Simulation summary

With r2SCAN, we obtain for the (111) surface plane of Mg-Cd compound MgCd3 (space group Pm-3m, #221) a work function φ of 3.99 eV. With r2SCAN, we obtain for the (103) surface of LiCu2Zn2Al7 (space group P4/mmm) a work function φ of 4.08 eV.